Simulation summary

We ran PBE on rhombohedral In5Y2N7 (R-3m) (remark: doubtful: it includes the strain energy of another functional's geometry) and found that its ΔH_f is -0.27 eV per atom.
We ran PBE on a sheet of GeS and found that its computed min. direct gap is 1.889 eV.
When GaAl2B3N6 (Cm) (+0.75% uniaxial strain along [010]) is calculated with vdW-DF-C09, the energy relative to the unstrained structure is 0.924 meV per atom and the applied uniaxial stress (σ > 0 for tension) is 4.389 GPa.
When Cr3MnAs4 (P2/m) is calculated with PBEsol, the Mn-site bond length averaged over the 8 nearest neighbours is 2.536 Å.
When Pb2HfTiO6 (P4/mmm) is calculated with PBE, the electron effective mass is 0.28 m₀.
When orthorhombic Sn2Cu3Ni3 (Pmm2) (under an applied pressure of 4 GPa) is calculated with SCAN, the D(E) averaged from about 0.2 eV below to about 0.2 eV above E_F is 0.504 states/eV per atom.
We ran rev-vdW-DF2 on orthorhombic ordered W0.25Mo0.75Te2 (Pmm2) (+2% strain along the [001] axis, no transverse cell relaxation) and found that its mean NN distance is 2.736 Å, its shortest bond length from Mo to its first coordination sphere is 2.734 Å and its distance from Mo to its farthest first-shell neighbor is 2.750 Å.
When rhombohedral NiPtTe2 (R3m) (+0.8% biaxial strain parallel to (0001)) is calculated with AM05, the D(E) averaged from about 0.2 eV below to about 0.2 eV above E_F is 0.512 states/eV per atom and the average Fermi velocity is 6.835 10⁵ m/s.
When triclinic CoFeMn4Nb2 (P1) is calculated with PBE, the maximum atom-resolved spin moment is 2.770 μB.
When tetragonal Ag (I4/mmm) is calculated with PBEsol, the D(E) averaged from about 0.2 eV below to about 0.2 eV above E_F is 0.283 states/eV per atom and the average Fermi velocity is 13.84 10⁵ m/s.
We ran PBE on rhombohedral AlFeLa2O6 (R-3) (+1.5% biaxial strain parallel to (0001)) (remark: not the ground state) and found that its V/N is 12.1 Å3/atom.
When trigonal Zr2Si4C3Ge3 (P3m1) is calculated with PET-OMAD-S (machine-learned potential), the lowest Γ-point phonon frequency excluding acoustic modes (imaginary reported as negative) is 36.08 1/cm.
When wurtzite CuCl (+1% biaxial strain parallel to (0001)) is calculated with PBE, the lowest Γ-point phonon frequency excluding acoustic modes (imaginary reported as negative) is 34.26 1/cm.
When tetragonal Ag2ZrBaSb4 (P4mm) is calculated with PET-OMAD-S (machine-learned potential) (remark: without LO-TO splitting), the highest phonon wavenumber at q = 0 (without LO–TO splitting) is 162 1/cm.
We ran MACE-MPA-0 (machine-learned potential) on trigonal ordered CuIn0.5Ga0.5O2 (P-3m1) (uniaxially strained by -1.2% along [1-100]) and found that its energy relative to the unstrained structure is 0.746 meV per atom and its applied uniaxial stress (σ > 0 for tension) is -1.524 GPa.
We ran PBEsol on tetragonal ordered SnGe2Ta0.5Nb1.5Sb (I4mm) (with the lattice vectors of Bi2TaNb3Ge4Sb2) and found that its mean NN distance is 2.766 Å and its Sn-site bond length averaged over the 17 nearest neighbours is 3.369 Å.